When ScNbBe$_{2}$Si$_{2}$ (P$\bar{3}$m1, trigonal) (at 4 GPa) is calculated with GGA-PBEsol, the volume is 13 Å³ per atom.